First-principles data

According to r²SCAN+rVV10, the etch step (*O)3SnF + HCl(g) → (*O)2SnClF···*OH (HCl adding across the Sn-O back bond; Sn in place of the reacting Si atom) on α-cristobalite SiO₂ cut along the (101) plane and hydroxylated to 4.9 Q³ Si–OH groups per nm² (1.63 nm² cell) has an E_HOMO (slab, before reaction, vs. vacuum) of -8.28 eV, a vacuum-referenced lowest unoccupied eigenvalue of the slab prior to the step of -3.32 eV and a change in the slab's outward dipole per simulation cell on going from the unreacted surface to the saddle point of 0.07 e Å. At the PBEsol (partly with r²SCAN force constants) + T-matrix and Boltzmann transport level, the Sb_Zn defect in GaInO₄Zn (#160) (ordered model, charge +3, no free-carrier scattering, averaged over directions) (remark: the same calculation in r2SCAN missed its lab check on dopants that give free carriers; the defect's scattering is probably a little low; the real, disordered material conducts heat much less well) shows a κ_lat(300 K) at a defect concentration of 1×10¹⁷ cm⁻³ of 23.2 W/(m K), a lattice component of the thermal conductivity at 300 K with 1 × 10¹⁸ defects per cm³ of 23.1 W/(m K), a phonon contribution to the thermal conductivity at 300 K with 1 × 10¹⁹ defects per cm³ of 22.2 W/(m K), a 300 K lattice thermal conductivity at a defect density of 1E20 cm-3 of 17.4 W/(m K) and a κ_L at 300 K with 1 × 10²¹ defects/cm³ of 9.33 W/(m K). According to HSE06, interstitial H next to interstitial H in HfZrO4 (Pc) (polar orthorhombic phase, Hf and Zr in alternate (001) planes, charge -1, spin 1/2, about C1 symmetry, nucleus: O with 1 H at 2.13 Å, 2 Hf at 2.13 to 2.20 Å and 2 Zr at 2.13 to 2.33 Å, 4.6 Å from the atom with the most spin) (remark: this charge is never the stable one) has an integrated p spin density inside the atomic PAW sphere of 0.024 electrons. At the ωB97M-V//ωB97X-D3(BJ) level, the gas-phase dissociation InMe(OSiH3)⁻ → In(OSiH3) + CH3⁻ (remark: not checked against measurements) shows a D(0 K) of 2.55 eV. At the r²SCAN with HSE06 band edges + a polaron self-interaction correction level, the Gd_Al defect in AlN (remark: such peaks were too low in GaN) shows a PL band maximum ħω_max for radiative capture of a CBM electron in charge state +1 of 4.36 eV. At the r²SCAN+rVV10 level, a Br atom (bonded to Hf, and to 2 Mo of the surface; one of 2 alike) of intact adsorbed HfBr4 on 0.5 ML O(3-fold hollow)/Mo(110)-(2×1) (coverage 0.89 per nm²) (remark: partly dissociated, with a bond stretched by over 18%) shows an internuclear distance of the bromine-hafnium bond of 2.96 Å, a minimum Br–Mo bond distance to the substrate of 2.73 Å, a d_max(Br–Mo_surf) of 2.91 Å and a Δz above the uppermost heavy atom of the adsorbate-free surface of 1.3 Å. At the transition-state theory on HSE06-D3(BJ)//r²SCAN+rVV10 level, the etch step (*N)2SiF2 + CH2F2(g) → (*N)SiF3 + *N(CH2F) (CH2F2 breaking the Si-N back bond; once the site has reacted with 1 HF; the site also has a dative bond to *NH2) on β-phase Si₃N₄(0001) with mixed surface termination, 6.0 NH₂ plus 6.0 NH per nm² (1.50 nm² cell) (remark: r2SCAN+rVV10 missed its lab check on barriers) shows a base-10 logarithm of the forward rate per unoccupied site in s⁻¹, from the gas at 1 Torr, 25 °C of -47.2, a base-10 logarithm of the forward rate per unoccupied site in s⁻¹, from the gas at 1 Torr, 250 °C of -26.6, a base-10 logarithm of the forward rate per unoccupied site in s⁻¹, from the gas at 1 Torr, 600 °C of -15.4, a base-10 logarithm of the forward rate constant in s⁻¹ at 25 °C, with the adsorbed state as the initial state of -41.9, a base-10 logarithm of the forward rate constant in s⁻¹ at 250 °C, with the adsorbed state as the initial state of -19.3 and a base-10 logarithm of the forward rate constant in s⁻¹ at 600 °C, with the adsorbed state as the initial state of -7.2. According to ωB97M-V//ωB97X-D3(BJ), gaseous MnF (name: manganese monofluoride) has a 2S+1 (ground state) of 7. According to B2GP-PLYP-D3(BJ)//ωB97X-D3(BJ), the gas-phase ion-pair formation e⁻ + n-C6H14 → nPr⁺ (rearranged) + nPr⁻ + e⁻ (parent molecule: hexane) (remark: not checked against measurements) has a 0 K thermochemical limit for the reaction of 10.95 eV. At the r²SCAN on r²SCAN+rVV10 geometries level, a free-standing ZrO₂ slab (parent phase: polar orthorhombic Pca21, orientation: (011), cation layers: 8) (polar axis c, with 2 × (F⁻ added on the positive face and O replaced by F on the negative face) per 38 Å² cell) (remark: not checked against measurements; it may have no barrier to the lower form; only metastable) shows a difference in vacuum energy level, positively poled face minus negatively poled face of 0.30 eV. At the optB88-vdW//rev-vdW-DF2 level, the reaction Ti(CH3C(CH2)CH3)CpCl2* → TiCpCl2* + CH3C(CH2)CH3* on Al-terminated γ-TiAl(110) (remark: this method puts whole depositions too far uphill) shows a ΔE_rxn (species adsorbed separately) of -0.95 eV. At the r²SCAN+rVV10 level, layered hexagonal (held flat) GaN with Li on 2.08% of the cation sites and Zr on 4.17% of the cation sites (stress-free, one quasi-random Ga45Zr2LiN48 cell) shows an effective number of nearest neighbors of N of 3.6 and a mean bond length around N of 1.948 Å. According to ωB97M-V//r²SCAN+rVV10, SnCl₄ on a Si(100)-(2×1) slab whose dimer atoms each carry one H (coverage 0.85 per nm², intact) (remark: not checked against measurements; at best metastable, as a reacted form is lower in r2SCAN+rVV10) has an adsorption energy (negative if bound) of -0.51 eV. At the PBE0-D3(BJ)//ωB97X-D3(BJ) level, dissociative ionization of gaseous AuCl(PF₃) to AuCl⁺ + PF₃ + 2e⁻ by electron impact (remark: not checked against measurements) shows a 0 K thermochemical limit for the reaction of 12.67 eV. According to rev-vdW-DF2, O₂ adsorbed on the O-precovered (12.1 nm⁻²), Si-terminated (112) surface of tetragonal MoSi₂ (1.24 nm² cell) (remark: this method missed its lab check on clean surfaces; the surface itself rearranges; it may split as it lands; the layer has a lower arrangement that the search missed; may include a further rebuilding of the surface) has an adsorption energy E_ads (negative = bound) of -2.92 eV. According to scalar-relativistic r²SCAN, the oxygen–thallium neutral-atom pair in isolation (lowest electronic state found) has a HOMO level at 0.2 Å separation of -1.50 eV, a HOMO level at 0.25 Å separation of -1.76 eV, a HOMO level at 0.3 Å separation of -2.19 eV, a HOMO level at 0.35 Å separation of -2.30 eV, a HOMO level at 0.4 Å separation of -2.78 eV and a HOMO level at 0.45 Å separation of -3.41 eV. According to scalar-relativistic r²SCAN, the fluorine–hafnium neutral-atom pair in isolation (lowest electronic state found, relative to the separate atoms) (remark: not checked against measurements; lacks spin-orbit coupling, which matters here) has an interaction energy ΔE_int at 0.8 Å of 159.5 eV, an interaction energy ΔE_int at 0.9 Å of 92.49 eV, an interaction energy ΔE_int at 1 Å of 54.05 eV, an interaction energy ΔE_int at 1.1 Å of 30.42 eV, an interaction energy ΔE_int at 1.2 Å of 15.53 eV and an interaction energy ΔE_int at 1.3 Å of 6.047 eV. At the harmonic transition-state theory on RPBE//rev-vdW-DF2 level, the reaction CH3C(O)CHC(O)CH2O* → CH3C(O)CHC(O)CHO* + H* on Cu(111) shows a log10 of the forward rate constant in s⁻¹ at 200 °C of 5.4, a log10 of the forward rate constant in s⁻¹ at 300 °C of 6.8, a log10 of the forward rate constant in s⁻¹ at 400 °C of 7.8 and a log10 of the reverse rate constant in s⁻¹ at 300 °C, per site at unit coverages of 10.3. At the ωB97M-V/SMD//B3LYP-D4 level, the first transition state in the aqueous cleavage of the Ge-Ge bond of GeH(GeH3)(OH)-GeH3 (a cluster model of germanium) by F⁻ (3 further explicit waters, etchant at 1 mol/L, direct path with no adduct; at this point: Ge-F forms and Ge-Ge breaks) shows a Ge-Ge Wiberg bond order (bond to the leaving group) of 0.20, a partial charge on the central Ge from IAO population analysis of 1.02 e, an IAO partial charge of the leaving germanium atom of -0.38 e and a Wiberg bond order (WBO) of the forming germanium–fluorine bond of 0.51. At the HSE06 on r²SCAN+rVV10 geometries level, AlN (wurtzite), O content 6.25% of anion sites, compensating cation vacancies 2.08% of cation sites (stress-free, Al47N45O3 cell, lowest unconstrained path found for polarization reversal in 48 formula units) shows a calculated energy band gap (at the transition state) of 4.8 eV. According to ωB97X-D3(BJ), gaseous SnMe3(NH2)⁺ (doublet, cation of: amidotrimethyltin) has a zero point energy (ZPE) of 3.605 eV. According to LAK on r²SCAN geometries, an O atom (bonded to 3 Ga; 3.39 Å from the defect) at an O vacancy holding one H (charge -1; as H on metal; the missing O was bonded to 2 Ga and 1 Zn; nearest metals Ga at 1.2 Å, Ga at 1.8 Å, Zn at 2.5 Å, Ga at 3.3 Å and Ga at 3.3 Å) in amorphous Ga-Zn oxide (Ga:Zn = 5:1) (remark: such values missed their lab check; a learned potential made the glass; metals trap two of the electrons, and in HSE06 such forms are almost never as stable as charge +1) has a ¹⁷O quadrupole coupling C_Q (eQV_zz/h) of 5.52 MHz. According to r2SCAN, hafnium on a ruthenium site at an antiphase domain boundary lying on (110) in AlRu (#221) (with a shift of 1/2[1-11], after sliding sideways from the ideal structure) (remark: not checked against measurements) has a segregation energy at the site closest to the fault plane (negative = bound) of 0.120 eV and an E_seg at the most stable site near the fault, negative for binding of -0.028 eV. At the RPBE//r²SCAN+rVV10 level, the ligand transfer F* + SOCl2 → Cl* + SOFCl, which hands Cl to a top In atom (originally bonded to 3 O and 3 F) on F-covered bixbyite In₂O₃(111) with 3.4 F atoms per nm² (1.78 nm² cell) (remark: not checked against measurements) shows a pre-reaction adsorption energy, negative for a bound state of 0.24 eV, a final-state energy before desorption, relative to the separated reactants of 1.41 eV and a reaction energy from the separated reactants to the separated products, in the surface's lowest form found of -0.17 eV. According to LDA on r²SCAN+rVV10 geometries, a free-standing (001) film of 6 cation layers cut from tetragonal (P42/nmc) HfO2 (indexed on a 3.6 × 3.6 × 5.2 Å cell, 2×1 cell, bare) (remark: not checked against measurements; it may have no barrier to the lower form; only metastable) has a surface formation energy (mean of both faces) of 1.8 J/m^2, an energy measured from that of the bulk P21/c monoclinic structure of 577.6 meV per cation and an absolute electrostatic potential energy difference between the vacuum regions on either side of the slab of 0.00 eV. According to ωB97M-V//ωB97X-D3(BJ), the gas-phase dissociative electron attachment e⁻ + Si(OH)2 → Si(OH) + OH⁻ (remark: not checked against measurements) has a 0 K thermochemical limit for the reaction of 3.71 eV. At the RPBE level, the Σ77 (645)[11-2] symmetric tilt grain boundary in fcc Al (remark: not checked against measurements) shows a work of separation (W_sep) of 1.20 J/m^2. At the r²SCAN on r²SCAN+rVV10 geometries level, one Ne atom in sp²-bonded a-BN (at one cell's lowest site, centred 2.86 Å from the nearest atom of the undisturbed glass, closest contact Ne to N 2.90 Å) (remark: not checked against measurements; the glass is a bond-switching model) shows a solution energy (relative to the free gas, negative if bound) of 0.00 eV. According to PBE0-D3(BJ)//ωB97X-D3(BJ), the gas-phase dissociative electron attachment e⁻ + AlMe(OH)2 → AlMe(OH) + OH⁻ (remark: not checked against measurements) has a 0 K thermochemical limit for the reaction of 3.72 eV. At the LAK + Boltzmann transport with a constant mean free path level, hcp Hf (r2SCAN structure) (remark: the same calculation in r2SCAN missed its lab check) shows an apparent carrier concentration from the magnitude of the mean Hall coefficient at 295 K of 3.74 ×10²² cm⁻³ and a 295 K Hall mobility per nm of MFP of 1.16 cm²/Vs. According to rev-vdW-DF2, BiCl₃(cr) (molecular crystal, space group Pnma) (remark: this method missed its lab check on differences between like compounds; probably too high, as the crystal has no thermal expansion or disorder; the crystal's bond lengths may be wrong, to judge by measurements) has a sublimation entropy ΔS_sub at 298 K and 1 bar of 187 J/(mol K). According to PBEsol on r²SCAN geometries, Cu_i in a-SiOCN:H (11% H) (charge 0, mean over cells) (remark: not checked against measurements; the glass is a bond-switching model) has an overall barrier to travel 10 Å from the most stable position of 1.67 eV.